Calculated properties

Crystal	Space group	Case	Functional	Mean Si–N distance (defect Si to 4 N neighbours) [angstrom]
wurtzite gallium(III) nitride	#186	iron–silicon complex (Fe_Ga–Si_Ga), C1-symmetric defect with net charge 0	HSE06 at r²SCAN's lattice	1.776
wurtzite aluminium nitride	-	silicon–yttrium complex (Si_Al–Y_Al), C1-symmetric defect with net charge +1	RPBE at r²SCAN's lattice	1.770